A substitutional antimony impurity at the tin site in rutile tin(IV) oxide (in the q = +1 charge state) was studied in r²SCAN, where its on-site force constant of Sb along the softest direction equals 28.9 eV/Å², its on-site force constant of Sb along the intermediate principal axis equals 33.2 eV/Å² and its on-site force constant of Sb along the stiffest direction equals 43.0 eV/Å².
A substitutional silver impurity at the gallium site in gallium mononitride (defects of charge -2 at 1×10²⁰ cm⁻³, no scattering by free electrons or holes, mean over crystal directions) was studied in PBEsol (partly with r2SCAN force constants) + T-matrix and Boltzmann transport (remark: the same calculation in r2SCAN missed its lab check on dopants that give free carriers), where its lattice thermal conductivity at 300 K with defect scattering from the mass difference only equals 172 W/(m K).
an m-ZrO2 (100) slab in vacuum (P21/c, 6 cation layers) (exchange of one O for 2 F on both faces, 1 per face per 28 Å² cell) was studied in one-shot HSE06 on r2SCAN+rVV10 orbitals and geometries (remark: not checked against measurements), where its surface energy (mean of both faces, relative to the crystal and free HF and H2O at 0 K) equals 0.30 J/m2, its relative energy (references: monoclinic P21/c bulk, free HF and free H2O, 0 K) equals 87.5 meV per cation, its oxygen-to-fluorine substitution energy of the bare film per O replaced by 2 F (reactant HF, byproduct H2O, negative if favorable) equals -2.286 eV and its ΔIP vs. bare film (bulk VBM reference, mean of both surfaces) equals 1.18 eV.
The reaction O-H* + Hf(NEt2)4 → O-Hf(NEt2)3* + HNEt2 (first ligand exchange) on hydroxylated m-HfO2(-111) with 2.3 terminal and 2.3 bridging OH groups per nm² (cell cross-section 1.31 nm² parallel to the surface) was studied in RPBE//r2SCAN+rVV10 (remark: r2SCAN+rVV10 missed its lab check on barriers; crowded by its periodic images), where its activation energy with respect to the adsorbed reactant equals 0.05 eV, its ETS relative to separated reactants equals 1.33 eV and its activation energy of the reverse reaction starting from the adsorbed products equals 0.43 eV.
Within r2SCAN ΔSCF on r2SCAN+rVV10 geometries, a surface Zn atom (bonded to H and 3 O; 1.6 Å below the adsorbate-free surface's top heavy atom) beside intact adsorbed SiH3(NiPr2) on bare amorphous InGaZnO4 (coverage 0.86 per nm²) (remark: its lab check passed, but had no case like this; one small patch, and a learned potential made the glass; partly dissociated, with a bond stretched by over 18%; its calibration, in a metal, may not carry over; at best metastable, as a reacted form is lower; a bond of the surface opens) is found to have a binding energy Eb of the zinc 2p3/2 level with respect to the vacuum level of the surface without adsorbates (calibrated to one measured line) of 1027.26 eV.
Sn on Ga's site in α-Ga2O3 in R-3c (charge +1, no free-carrier scattering, averaged over directions) was studied in r2SCAN + T-matrix and Boltzmann transport (remark: this method missed its lab check on dopants that give free carriers; the defect's scattering is probably a little low), where its lattice thermal conductivity at 300 K for a defect concentration of 1 × 10¹⁷ cm⁻³ equals 16.3 W/(m K), its 300 K lattice thermal conductivity at a defect density of 1E18 cm-3 equals 16.3 W/(m K), its lattice heat conductivity for 1 × 10¹⁹ defects per cubic centimeter at 300 K equals 16.3 W/(m K), its lattice thermal conductivity κL (300 K, 1e20 defects/cm³) equals 15.7 W/(m K) and its phonon heat conductivity for 1 × 10²¹ defects per cubic centimeter at 300 K equals 12.5 W/(m K).
the aqueous conversion of [TiO(C2H5NO2)(H2O)4]²⁺ (distorted octahedral, singlet, ligand bound by 1 carboxyl O, protonated at amine N) to [Ti(C2H6NO2)(OH)3(H2O)2]²⁺ (octahedral, singlet, ligand bound by 1 carboxyl O, protonated at amine N and carboxyl O) (balanced by liquid water; ligand, in any protonation state: glycinate) was studied in LC-ωPBE-D3(BJ)/SMD//B3LYP-D4 with no outer waters (remark: not checked against measurements), where its standard Gibbs free energy change at 25 °C equals 5.4 kJ/mol.
Within HSE06 on r2SCAN+rVV10 geometries, ZrO2 (polar orthorhombic Pca2₁) doped with Dy on 6.25% of the cation sublattice and charge-balanced by vacancies on 1.56% of O sites (cell relaxed to zero stress, single Zr30Dy2O63 SQS, lowest-energy polarization inversion path found with no imposed uniformity, 32 f.u.) (remark: 4f levels left out) is found to have a theoretical electronic band gap (at the transition state) of 5.21 eV.
Within r²SCAN, a hydrogen interstitial defect in 2H-tungsten(IV) sulfide in No. 194 (2H polytype, at the measured lattice, charge 0, Cs symmetry, local vibrational mode: the highest of 4, mainly a stretch of S-H) (remark: rough, as the stretch pulls hard on its neighbours) is found to have a vibrational frequency in the harmonic approximation of 1824 cm-1, a harmonic wavenumber with deuterium substituted for the hydrogen atom of the defect of 1303 cm-1 and a harmonic vibrational wavenumber after ³²S → ³⁴S substitution of one S atom 1.43 Å from the H of the defect of 1823 cm-1.
the second transition state in the aqueous cleavage of the Si-H bond of Si(OSiH3)3-H (a cluster model of silicon's native oxide) by water (helped by H3PO4) (3 further explicit waters, etchant at 1 mol/L, associative path; at this point: Si-H breaks and 2 H transfers) was studied in ωB97M-V/SMD//B3LYP-D4, where its Wiberg index of the scissile Si–H bond to the leaving group equals 0.41, its intrinsic atomic orbital partial charge on the central silicon atom equals 1.75 e and its IAO charge on the leaving H equals -0.27 e.
an isolated pair of neutral Rb and Cd atoms (lowest electronic state found, relative to the separate atoms) was studied in scalar-relativistic MP2 (remark: not checked against measurements), where its potential energy of interaction with the atoms 0.4 Å apart equals 5103.9 eV, its potential energy of interaction with the atoms 0.45 Å apart equals 3590.0 eV, its potential energy of interaction with the atoms 0.5 Å apart equals 2599.5 eV, its potential energy of interaction with the atoms 0.6 Å apart equals 1481.1 eV, its potential energy of interaction with the atoms 0.7 Å apart equals 896.8 eV and its potential energy of interaction with the atoms 0.8 Å apart equals 547.8 eV.
Within HSE06-D3(BJ)//r2SCAN+rVV10, the etch step (*Si)SiH3 + *Ge-H → *Si + *Ge + SiH4(g) (SiH4 leaving, with a neighbour's H; once the site has reacted with 2 H2) on Si0.5Ge0.5(100)-(2×1):H (one H per dimer atom) (starting coordination of the Si site: 3 H at 1.48, 1.48, 1.49 Å + 1 Si at 2.35 Å, scissile bond 2.35 Å, A_cell = 1.22 nm²) (remark: r2SCAN+rVV10 missed its lab check on barriers; one random arrangement of the alloy) is found to have an activation energy of 1.74 eV.
A substitutional fluorine impurity at the oxygen site in hafnon (hafnium(IV) silicate) was studied in r²SCAN, where its r_min(F–Hf), charge state q = -1 equals 2.06 angstrom and its displacement of F from the lattice site in charge state -1 equals 0.12 angstrom.
atomic C adlayer on Si-terminated Mo3Si(110) (1.35 nm² of surface per periodic cell) was studied in rev-vdW-DF2 (remark: the surface itself rearranges; lies above a mixture of thinner and denser layers in rev-vdW-DF2), where its work function of the adsorbate-covered surface at 5.9 per nm² equals 4.91 eV, its adsorbate Bader charge, averaged over the adlayer, at 5.9 adsorbates/nm² equals -1.66 e, its work function of the adsorbate-covered surface at 11.8 per nm² equals 4.80 eV and its adsorbate Bader charge, averaged over the adlayer, at 11.8 adsorbates/nm² equals -1.71 e.
Within r2SCAN+rVV10, an adsorbed copper cluster of 4 atoms on single-layer MoS2 (lowest-energy structure found, unreacted with the surface) (remark: this method missed its lab check) is found to have an Eb/n relative to isolated adatoms (positive = attractive) of 0.64 eV, a dissociation energy for loss of one atom as an isolated adatom of 1.13 eV, a per-atom energy with the bulk metal as zero of 1.72 eV, a mean adsorption energy per atom relative to free atoms (positive = exothermic) of 2.42 eV and a reaction energy for dissociation into adsorbed fragments of 2 and 2 atoms of 1.56 eV.
Within RPBE, Al substituting for Sc at the asymmetric 35.4° grain boundary (1 -4 1)/(-11 -4 5) (Σ27) in L12 Al3Sc (lowest arrangement found, 0.94 antisite atoms per nm²) (remark: not checked against measurements) is found to have an avg. segregation energy per anti-site atom (ref. substitutional site in bulk Al3Sc, negative = attractive) of -1.53 eV.
The reaction La(HCOO)3* → La vacancy + La(HCOO)3(g) at a top La atom (originally bonded to 9 F) on LaF3(0001) surface (simulation cell with a 1.33 nm² cross-section parallel to the surface) was studied in HSE06-D3(BJ)//r2SCAN+rVV10 (remark: not checked against measurements), where its energy cost of releasing the etch product from the surface into the gas phase equals 5.98 eV.
Within CCSD(T)//PBE0-D3(BJ), the gas-phase reaction Ag(OtBu) → Ag + OtBu (remark: not checked against measurements) is found to have a bond dissociation enthalpy at 298 K of 199.3 kJ/mol.
A C atom (in CH3; bonded to 3 H, and to Si of the surface; one of 2 alike) of reacted AlMe2Cl (split into Al (on N), 2 × CH3 (on Si) and Cl (on Si)) on clean β-Si3N4(0001) slab (areal coverage of 0.67 per square nanometer) was studied in r2SCAN ΔSCF on r2SCAN+rVV10 geometries (remark: not checked against measurements; the surface is metastable, as it has a lower form; other products may be lower), where its C 1s binding energy shift relative to C bonded to 3 H and Al in gas-phase AlMe2Cl equals -0.52 eV, its initial-state part of the C 1s shift (relative to C bonded to 3 H and Al in gaseous AlMe2Cl) equals 0.73 eV and its final-state (screening) part of the C 1s shift (relative to C bonded to 3 H and Al in gaseous AlMe2Cl) equals -1.25 eV.
Within RPBE, Ta at the Σ11 (332)[1-10] symmetric tilt grain boundary in bcc Mo (1.07 solute atoms per nm²) (remark: the same calculation in r2SCAN missed its lab check) is found to have a segregation energy at the most stable site, relative to the most stable site in bulk Mo (negative = bound) of -0.11 eV.
Within PBEsol on rescaled r2SCAN geometries, a free-standing 0.63 nm thick (110) film of RuAl in Pm-3m (3 atomic layers, with 7.9 O atoms/nm² adsorbed in an ordered layer on the top face, 300 K, current along [1-10]) (remark: not checked against measurements; functionals differ widely on its moments) is found to have a ballistic conductance per unit width G/W of 6.70 G₀/nm, a ballistic conductance per unit cross-sectional area of 0.823 ×10¹⁵ S/m², a specific ballistic conductance (G/A) divided by its bulk value of 0.600, an electrical conductivity normalized to the bulk value for the same constant relaxation time of 0.334 and a ballistic conductance relative to the clean film along the same crystal direction of 0.902.
SiMe4 adsorbed on bare Rh(111) (coverage 1.01 per nm², intact) was studied in rev-vdW-DF2 (remark: the same calculation in r2SCAN+rVV10 missed its lab check), where its binding energy to the surface (negative if bound) equals -0.49 eV.
Mo migration by the vacancy mechanism in Ti2CN in I41/amd (an ordered alloy, on Ti's site, paired with a vacancy of Ti) was studied in RPBE on r2SCAN geometries (remark: not checked against measurements), where its binding energy of the solute–vacancy pair (positive values mean binding) equals 0.35 eV.
The reaction Si (adatom) + In (top layer) → Si (top layer) + In (adatom) (an adatom's exchange into the top layer) on clean InN(11-20) (1.40 nm² cell) was studied in r2SCAN+rVV10 (remark: not checked against measurements), where its activation energy equals 0.08 eV and its reverse activation barrier Ea(rev) equals 2.50 eV.
planar-constrained hexagonal h-AlN with 8.33% of the cations replaced by B (-2% biaxial strain relative to the wurtzite phase's (0001) plane, one Al44B4N48 SQS cell) was studied in HSE06 on r2SCAN+rVV10 geometries (remark: not checked against measurements), where its energy relative to the wz film equals 520.2 meV per formula unit.
Within RPBE//rev-vdW-DF2, the step Al(Me-amd)(C2H5)_ad → Al(Me-amd)_ad + C2H5_ad on the Al/Ir-terminated IrAl(110) slab (Me-amd: N,N'-dimethylacetamidinate) (remark: this method puts whole depositions too far uphill) is found to have a reaction energy relative to isolated adsorbed species, without coadsorbate interactions of -0.88 eV.
Within HISS, an Al-N3 dangling bond near the polar Al0.25Ga0.75N/Si3N4 interfaces (0.7 Å into the Al0.25Ga0.75N from interface 1, the metal face, (0001), of Al0.25Ga0.75N against Si3N4, total charge +1, reaction: Al-H + H on an anion → bare Al + H2) (remark: one path at one site in one model; not checked against measurements) is found to have an energy of the reaction's starting state measured from an isolated uncharged dangling bond, H2 in vacuum and a hole at the Al0.25Ga0.75N valence-band top of -4.50 eV, an ETS relative to isolated DB⁰ + H2(g) + h⁺ at the Al0.25Ga0.75N VBM of -3.35 eV and a relative energy of the final state (zero = isolated neutral dangling bond + H2 gas + hole at EV of Al0.25Ga0.75N) of -3.54 eV.
polar orthorhombic (Pca21) Hf0.5Zr0.5O2 with La on 12.5% of the cation sites and compensating vacancies on 3.12% of the O sites (stress-free, one quasi-random Hf14Zr14La4O62 cell) was studied in PBEsol (remark: not checked against measurements), where its mean high-frequency relative permittivity equals 5.22.
Within rev-vdW-DF2, cyclo[C(C(CH2)2)CH(O)CHC(CH)CHCH](ads) + O(ads) → cyclo[C(C(CH2)2)CH(O)CHC(C)CHCH](ads) + OH(ads) on Ru(0001) (remark: this method missed its lab check) is found to have an activation energy relative to the separately adsorbed reactants of 1.44 eV.
Within LDA, HfO2 (polar orthorhombic Pca2₁) doped with Sc on 6.25% of the cation sublattice and charge-balanced by vacancies on 1.56% of O sites ((111) thin film under -3% biaxial strain, one quasirandom Hf30Sc2O63 supercell) (remark: not checked against measurements) is found to have an a-axis length of 5.105 angstrom, a cell parameter b of 4.922 angstrom and a c-axis length of 4.972 angstrom.
The reaction MoCp2H2 → MoH(C5H5)2* + H* (MoCp2H2 = bis(cyclopentadienyl)dihydridomolybdenum) at a full inhibitor layer of (dimethylamino)trimethylsilane (bound by SiMe3(NMe2) → SiC5H14N* + ½ H2; 2.0 per nm²) on bare tungsten(110) (supercell area 1.48 nm², p_gas = 10 Pa) was studied in transition-state theory on rev-vdW-DF2//r2SCAN+rVV10 (remark: not checked against measurements; from a constrained structure, not a true saddle; the inhibitors move aside, over an unknown barrier; the top may be a constrained point on the way into the layer; with estimated vibrations), where its log10(r_net / s⁻¹) per site at 150 °C, competing reactions neglected equals -8.7, its log10(r_net / s⁻¹) per site at 250 °C, competing reactions neglected equals -7.2 and its log10(r_net / s⁻¹) per site at 350 °C, competing reactions neglected equals -6.2.
Within r²SCAN, Co on Ir's site in Ir in Fm-3m (remark: not checked against measurements) is found to have a heat of solution of Co from bulk cobalt of 0.07 eV.